Simulation summary

With transition-state theory on optB88-vdW//r2SCAN+rVV10 (no better than guessing on published processes), we obtain for the initial uptake of Mo(C6H6)2 after the inhibitor bis(dimethylamino)dimethylsilane (100 Pa; a full layer wherever it stays) on uncovered TiN(100) compared with amorphous SiO2 having an OH density of 4.1 nm⁻² (precursor at 10 Pa) (remark: r2SCAN+rVV10 missed its lab check on sticking probabilities; first steps on ideal surfaces, not a film's selectivity; one patch of a glass that a learned potential made; the slab has a lower form; this approach missed its lab check on selectivity; uptake on SiO2 is rough; uptake on TiN(100) is rough) a base-10 logarithm of the TiN(100)-to-SiO2 uptake rate ratio at 250 °C of 3.4 and a base-10 logarithm of the TiN(100)-to-SiO2 uptake rate ratio at 350 °C of 9.6.